{"formula": "Fe4Si3Ti", "sg": "No. 123", "case": "nitrogen substitutional on silicon (site 3 of 3), on 1 of 12 sublattice sites", "xc": "PBEsol", "substitutional energy [eV]": 3.27}
{"formula": "NbS", "sg": "P-3m1", "case": "Hf substituting for Nb, 1 in 18", "xc": "PET-MAD-S 1.6 (machine-learned potential)", "substitutional energy [eV]": -1.07}
{"formula": "In2MnZr2Se6", "sg": "C2/m", "case": "(110) surface, 10.9 Å film", "xc": "SevenNet-0 (machine-learned potential)", "surface energy γ [J m-2]": 0.35}
{"formula": "Cl2CrO2Tl", "sg": "No. 25", "case": "2D sheet, 1L nanosheet", "xc": "r2SCAN", "largest atomic spin magnetic moment [μ_B]": 2.918}
{"formula": "(100) Ir3MoTi4 surface", "sg": "No. 139", "case": "10.9 Å slab", "xc": "r2SCAN", "electronic DOS in a window of about ±0.2 eV centered on the Fermi energy [states/eV per atom]": 0.560}
{"formula": "Co2FeMnNi4", "sg": "No. 123", "case": "silver substitutional on cobalt (next to 4 Mn and 8 Ni), on 1 of 8 sublattice sites", "xc": "r2SCAN", "remark": "doubtful: the run may have ended in a false, metastable or unconverged electronic or spin state", "electronic DOS in a window of about ±0.4 eV centered on the Fermi energy [states/eV per atom]": 0.619, "total magnetization of the cell [μ_B]": 49.36}
{"formula": "BaBiLaNiO6", "sg": "No. 8", "case": "neutral bismuth antisite on the lanthanum site, relative to the pure elements, supercell of 40 atoms", "xc": "optB88-vdW", "remark": "doubtful: it includes the strain energy of another functional's geometry", "energy of formation [eV]": 6.36}
{"formula": "HfZrN2", "sg": "C2/m", "case": "(010) surface, 6.3 Å film", "xc": "WC", "vacuum work function [eV]": 3.78}
{"formula": "Ag5Cu3", "sg": "No. 160", "xc": "PET-OMat-S (machine-learned potential)", "lowest q = 0 optical phonon frequency ν_opt (minus sign if imaginary) [cm-1]": 29.39}
{"formula": "AuCu14Zn", "sg": "No. 38", "case": "neutral nitrogen interstitial defect, 48-atom host supercell", "xc": "r2SCAN", "greatest distance moved by any host atom [Å]": 0.129}
{"formula": "Br6Ga2Pb", "sg": "No. 146", "xc": "DD-r2SCANH", "computed E_g [eV]": 4.34}
{"formula": "Cd3Zn2S2Te3", "sg": "R3m", "case": "(11-20) surface, 6.4 Å film", "xc": "GAM", "computed minimum direct band gap [eV]": 1.683}